{"formula": "CoPdV₂", "sg": "No. 123", "case": "(110) facet, 7.4 Å slab", "xc": "HSE12s", "electron work function [eV]": 4.21}
{"formula": "Ir₂TaTi", "sg": "No. 123", "case": "(110) facet, 4.1 Å slab", "xc": "hybrid DFT (HSE06)", "electron work function [eV]": 4.40}
{"formula": "W2RuNi", "sg": "I4/mmm", "case": "(100) surface, 5.7 Å film", "xc": "hybrid DFT (HSE06)", "electron work function [eV]": 4.44}
{"formula": "AgPt₄", "sg": "No. 166", "case": "(10-11) facet, 7.2 Å slab", "xc": "hybrid DFT (HSE06)", "electron work function [eV]": 5.50}
{"formula": "HfWO4", "case": "(100) film, about 10 Å thick ({110} on the underlying tetragonal axes), with S for the outermost O", "xc": "MGGAC", "electron work function [eV]": 5.65}
{"formula": "AgSn5", "sg": "Cmmm", "case": "(010) surface, 14.7 Å film", "xc": "DFT-PBEsol", "electron work function [eV]": 4.15}
{"formula": "Ga₂La₃Ni₄", "sg": "No. 12", "case": "(010) facet, 6.3 Å slab", "xc": "DFT (LDA)", "electron work function [eV]": 3.11}
{"formula": "CuGe₂Hf", "sg": "No. 129", "case": "(100) facet, 9.4 Å slab", "xc": "hybrid DFT (HSE06)", "electron work function [eV]": 4.46}
{"formula": "AuNi₂Sn₄", "sg": "No. 166", "case": "(10-11) facet, 7.2 Å slab", "xc": "hybrid DFT (HSE06)", "electron work function [eV]": 4.38}
{"formula": "Co₂Ga₃Mn", "sg": "No. 123", "case": "(110) facet, 3.9 Å slab", "xc": "HSEsol", "remark": "doubtful", "electron work function [eV]": 4.28}
{"formula": "1T-SSeTi", "sg": "No. 156", "case": "2D form, 1 layer thick", "xc": "r2SCAN+D3(BJ)", "electron work function [eV]": 5.52}
{"formula": "PdPtSe₂Te₂", "sg": "No. 14", "case": "(010) facet, 13.0 Å slab", "xc": "DFT (r2SCAN)", "electron work function [eV]": 4.96}
{"formula": "Ga₈Pt₆Si", "sg": "No. 148", "case": "(10-11) facet, 11.7 Å slab", "xc": "HSE12s", "electron work function [eV]": 4.72}
{"formula": "As₂HfNi₇", "sg": "No. 139", "case": "(100) facet, 7.4 Å slab", "xc": "hybrid DFT (HSE06)", "electron work function [eV]": 4.48}
{"formula": "AuBiSn₂", "sg": "No. 160", "case": "(11-20) facet, 6.4 Å slab", "xc": "DFT (r2SCAN)", "electron work function [eV]": 4.12}
{"formula": "Sn₂Ta", "sg": "No. 181", "case": "(0001) facet, 14.8 Å slab", "xc": "DFT (LDA)", "electron work function [eV]": 4.51}
{"formula": "Sb₂Ti₅Zn", "sg": "No. 140", "case": "(101) facet, 11.4 Å slab", "xc": "DFT (LDA)", "electron work function [eV]": 3.55}
{"formula": "Ti2VC2", "sg": "C2/m", "case": "(001) surface, 11.0 Å film", "xc": "DFT (r2SCAN)", "electron work function [eV]": 2.93}
{"formula": "Y3FeAl3Sn2", "sg": "P-62m", "case": "(10-10) surface, 6.2 Å film", "xc": "mBEEF", "electron work function [eV]": 3.86}
{"formula": "CuPd₂Zr", "sg": "No. 59", "case": "(001) facet, 9.7 Å slab", "xc": "r2SCAN+rVV10", "electron work function [eV]": 3.87}
{"formula": "Si4C", "sg": "I41/amd", "case": "(101) surface, 10.4 Å film", "xc": "BEEF-vdW", "electron work function [eV]": 5.28}
{"formula": "Pd₃Ta₂", "sg": "No. 139", "case": "(110) facet, 6.0 Å slab", "xc": "r2SCAN+SOC", "electron work function [eV]": 4.43}
{"formula": "CHfNTa", "sg": "No. 166", "case": "(11-20) facet, 4.8 Å slab", "xc": "DFT-PBEsol", "electron work function [eV]": 3.91}
{"formula": "La₆S₂SbTe₃", "sg": "No. 12", "case": "(010) facet, 6.5 Å slab", "xc": "DFT (r2SCAN)", "electron work function [eV]": 2.31}